DFT results

ordered Ge₀.₅Si₀.₅O₂ (space group Cmmm), substitutional B impurity at the Si site, on 1 of 8 sublattice sites by DFT-PBEsol (remark: doubtful: it includes the strain energy of another functional's geometry) => substitution energy 5.45 eV